DFT results

CaITeTl, Se_{I} in a sheet, 1 out of 9 by DFT-LDA (remark: doubtful) => electron affinity 6.0 eV
Al₂MoN₄W (#156), (112̄0)-oriented surface, thickness t = 4.5 Å by PBEsol+DMFT => maximum dynamically screened moment of a d shell in the paramagnetic state 0.108 Bohr magnetons, highest instantaneous on-site magnetic moment of the d electrons 1.719 Bohr magnetons
Au₃F₈ (#14), O_{F} (site 1 of 4), O doping level: 3.12% by HSE06+D3(BJ) => density of electronic states g(E) within roughly 0.4 eV on either side of the Fermi level 0.191 states/eV per atom
Au₂MgSc (#225), (110)-oriented surface, thickness t = 7.0 Å by HSE12s (remark: doubtful: it includes the strain energy of another functional's geometry) => surface formation energy 1.1 J/m^2
SrZn₃ (#59), (100)-oriented surface, thickness t = 4.3 Å by r²SCAN+SOC => E_vac − E_F 3.2 eV
As₂In₄NP (#25), Si_{P}, 1 out of 4 by r2SCAN meta-GGA => lattice parameter a 4.068 Å, cell length b 8.238 Å, unit cell dimension c 5.763 Å, avg. dopant–NN distance (4 neighbors) 2.580 Å, relative variation of the volume per atom 0.415 %
Mg₂Mo₄Ni₅Rh (#139) by r2SCAN meta-GGA => density of electronic states g(E) within roughly 0.4 eV on either side of the Fermi level 0.730 states/eV per atom, alloy formation enthalpy from the P4/mmm parent compounds MgMo₂Rh₃ and MgMo₂Ni₃ 9.363 meV/atom
CrPd₈ (#139), (100)-oriented surface, thickness t = 8.2 Å by r2SCAN meta-GGA (remark: not the ground state) => net spin moment 0.2 μ_B/atom
ordered MgIn₀.₈Ga₀.₂ (#123), Pb_{In} (site 2 of 2), 1 out of 16 by DFT (PBEsol) (remark: doubtful) => ΔE_sub 0.1 eV
AgAu₄Ni (#123) by HSE06 hybrid DFT => density of electronic states g(E) within roughly 0.2 eV on either side of the Fermi level 0.282 states/eV per atom
NaMnSi2O6 (C2/c), (110) surface, 12.6 Å film by r²SCAN+rVV10 => largest local spin magnetic moment μ_spin 3.436 Bohr magnetons
Mg₂Pt (#140), (101)-oriented surface, thickness t = 10.5 Å by DFT (PBEsol) => E_vac − E_F 3.9 eV
η-manganese(II) nitride by r2SCAN meta-GGA => lattice parameter a 2.955 Å, unit cell dimension c 12.07 Å; vs experimental value: a = 2.974, c = 12.126 Å (tetragonal)
TiCuAgF8 (P3m1) by r2SCAN meta-GGA => enthalpy of formation -2.4 eV atom⁻¹
4H-silicon carbide, (101̄0)-oriented surface, slab thickness 5.3 Å, H-passivated by DFT-LDA => electron affinity 1.9 eV
Pb₄Se₄SnTe (#8), (010)-oriented surface, thickness t = 6.5 Å by r2SCAN meta-GGA => ionization potential 4.6 eV
In₃Pd₂PtY₃ (#189), (101̄0)-oriented surface, thickness t = 6.6 Å by HSE06 hybrid DFT (remark: doubtful: it includes the strain energy of another functional's geometry) => surface formation energy 1.3 J/m^2
AuInPd (#166), (112̄0)-oriented surface, thickness t = 8.8 Å by r²SCAN+SOC => calculated band-gap energy 0.0 eV
AlIrMgZr (#216), Ta_{Zr}, 1 out of 8 by HSE06 hybrid DFT (remark: doubtful) => total spin moment per cell 0.250 Bohr magnetons, largest local spin magnetic moment μ_spin 0.030 Bohr magnetons
Ge₂Nb₅Sn (#69), vanadium dopant on a Nb site (site 2 of 3), 1 out of 20 by r2SCAN meta-GGA => lattice parameter a 9.616 Å, cell length b 9.632 Å, unit cell dimension c 12.12 Å, avg. dopant–NN distance (11 neighbors) 2.950 Å, relative variation of the volume per atom -0.707 %
Cd₃Mg₂S₃Se₂ (#44), N_{S} (site 2 of 3), 1 out of 9 by HSE06 hybrid DFT => calculated widest band gap in the vicinity of the Fermi level 2.330 eV, calculated HOMO-LUMO energy gap ΔE_HL 0.000 eV
SrAuF4 (I4/mcm), Cl substituting for F, 1 in 16 by r2SCAN meta-GGA => lattice parameter a 5.930 Å, unit cell dimension c 11.26 Å, mean distance between the dopant and the closest atom 2.291 Å, relative variation of the volume per atom 3.895 %
F₆InLi₂Na (#146), Mg_{Li} (site 1 of 2), 1 out of 8 by PET-OMat-S (machine-learned potential) => ΔE_sub -0.5 eV
Ge₂N₄Zr (#9) by TPSSh => calculated widest band gap in the vicinity of the Fermi level 2.331 eV, calculated HOMO-LUMO energy gap ΔE_HL 2.331 eV